Simulation summary

Q: What does HSE give for CsCoCl3 (P63/mmc)?
A: The calculated least direct gap is 4.37 eV.

Q: What does HSE give for K3CeU3S8 (R-3m)?
A: The calculated least direct gap is 0.26 eV.

Task: estimate the HSE result for KCuOsCl6 (C2).
Answer: calculated least direct gap 1.07 eV

Task: estimate the HSE result for Ag3AsS4 (Pmn21).
Answer: calculated least direct gap 1.57 eV and calculated band gap with spin-orbit coupling 1.56 eV